Simulation summary

copper substituting for silicon at the (211) twin boundary in C11b MoSi2, A = 0.85 nm² per solute; GGA-PBEsol (remark: not checked against measurements); lowest segregation energy, referenced to a substitutional site in bulk MoSi2 (negative values favour segregation) -0.87 eV